Calculated properties

r2SCAN+rVV10 predicts that C24H42As2Cl2Pt [#2] has a mean atomic volume of 9.3 A^3/atom.
r2SCAN+rVV10 gives PbSe [#194] a Pb 6s orbital occupancy per atom of 1.9, an occupied Pb 6s band center relative to the valence band maximum of -7.59 eV, a Pb 6p orbital occupancy per atom of 1.6, a Se 4p orbital occupancy per atom of 4.6 and an occupied Se 4p band center relative to the valence band maximum of -2.40 eV.
r2SCAN+rVV10 gives C26H24Cd2N6O14 [P-1] a hole DOS effective mass of 13 m_0, a NV (300 K) of 1.2e+21 per cm³ and an energy separation ΔE to the next valence band of 0.00 eV.
r2SCAN + spin-orbit coupling gives Ba2OSe [#129] a valence-band spin splitting of 0.00 meV, a spin-splitting parameter α of the valence band of 0.00 eV Å, a CB spin splitting of 0.00 meV and a conduction band spin splitting parameter αc of 0.00 eV Å.
r2SCAN meta-GGA predicts that LaCoAl6 [#123] has an unscreened free-carrier plasma energy ħω_p of 4.28 eV, a smallest principal Drude plasma energy ħω_p of 3.51 eV, an energy of the lowest-lying plasmon of 14.57 eV, a solar energy absorption of an opaque layer of 41 %, a daylight transmission at 10 nm thickness of 19 % and a bandwidth of hyperbolic dispersion of 0.00 eV.
r2SCAN meta-GGA predicts that Ag6IrF12 [#148] has a saturation magnetic polarisation Js of 0.12 T and a DOS spin polarization at EF of -100 %.
r2SCAN meta-GGA predicts that V5Rh4Ir [#123] has an unscreened free-carrier plasma energy ħω_p of 6.12 eV, a smallest principal Drude plasma energy ħω_p of 5.34 eV, an energy of the lowest-lying plasmon of 11.67 eV, a solar energy absorption of an opaque layer of 35 %, a daylight transmission at 10 nm thickness of 9 % and a bandwidth of hyperbolic dispersion of 0.00 eV.
r2SCAN meta-GGA predicts that Sc3AgC [#221] has a DOS at the Fermi level of 0.60 per eV per atom.